Simulation summary

HSE gives Na4WO5 (I4) an E_form of -1.97 eV per atom.
HISS gives Ti7Sn (I4/mmm) (at the lattice parameters of V7Sn) a calculated E_gap of 0.00 eV.
PET-OMAD-S (machine-learned potential) gives HfV2N (P4/nmm) a lowest zone-centre optic mode frequency (negative when imaginary) of 90.38 cm^-1.
r2SCAN+rVV10 predicts that K2HfBr5I (I4mm) (at the lattice parameters of Tl2HfBr5I) has an optical transition energy (median) of 7.893 eV.
r2SCAN+D3(BJ) predicts that NbZr3Se5Te3 (P3m1) has an E_form of -1.11 eV per atom.
AK13 gives PbGe2SSe2 (Imm2) (external pressure of 4 GPa) an optical transition energy (median) of 2.734 eV.
MACE-MPA-0 (machine-learned potential) gives Co3Al2 (R-3m) a K0 of 130 GPa.
r2SCAN+rVV10 predicts that Ge4SeTe3 (Pm) (+0.8% uniaxial strain along [100]) has an atomic volume of 26.8 Å3/atom.